Calculated properties

orthorhombic VCo₂B₄ (space group Immm)
functional: HISS
computed band gap Eg: 0.00 eV

CaFe2Al3 (space group Cmcm), neutral Al vacancy (8-fold site), 24-atom cell
functional: HSE12s
N(E) within ~0.4 eV of EF: 0.326 states/eV per atom
degree of spin polarisation around EF: -5.16 %
total magnetic moment per cell: 20.11 μB
maximum spin magnetic moment on a single atom: 2.876 μB

Ir2O2F3, (001) film, about 11 Å thick (on the ordered crystal's own axes)
functional: HSE03
remark: doubtful: this k-mesh is coarse for a metal
electron work function: 6.39 eV

tetragonal Ba₂FeBiO₆ (space group I4/mmm), neutral hydrogen at an interstitial site, pure-element reservoirs, 30-atom supercell
functional: r2SCAN+rVV10
remark: not the ground state; doubtful: it includes the strain energy of another functional's geometry
E_f: -0.60 eV

β-ferrous sulfate, lithium substitutional on iron, sublattice concentration 1/8
functional: r²SCAN
total magnetic moment per cell: 29 μB
maximum spin magnetic moment on a single atom: 3.650 μB

rhombohedral PdNi₂Ge₄ (space group R-3m), platinum substitutional on nickel, sublattice concentration 1/8
functional: GGA-PBEsol
N(E) within ~0.4 eV of EF: 0.357 states/eV per atom

orthorhombic Pd₅AuInSb (space group Amm2)
functional: LDA
formation energy per atom: -0.36 eV/atom

Na2AgTlF6 (space group R3), neutral Tl-on-Na antisite (site 2 of 2), 30-atom cell, from the pure elements
functional: vdW-DF3-opt2
E_f: 2.18 eV

AuAg4 (space group I4/mmm), (110) surface, 8.1 Å film
functional: MS0
remark: doubtful: it includes the strain energy of another functional's geometry
specific surface energy: 1.03 J/m2

monoclinic SnC₂O₄ (tin(II) oxalate) (space group C2/c), germanium substitutional on tin, sublattice concentration 1/6
functional: r²SCAN
computed largest energy gap near the Fermi level: 2.741 eV
computed gap between the highest occupied and lowest unoccupied levels: 2.741 eV

tetragonal In₂GaTe₂Se (space group I4mm), neutral tellurium vacancy defect (next to 4 Ga and 2 In), supercell of 30 atoms
functional: GGA-PBEsol
N(E) within ~0.4 eV of EF: 0.334 states/eV per atom

Ag2In5 (space group I4/mmm), Ge substituting for In (site 2 of 3), 1 in 25
functional: r²SCAN
average bond length at the dopant site (13 nearest neighbors): 3.191 Å
volumetric strain based on volume per atom: -0.663 %